Computed values

BaCaSn (No. 129)
functional: r2SCAN
formation energy: -0.81 eV/atom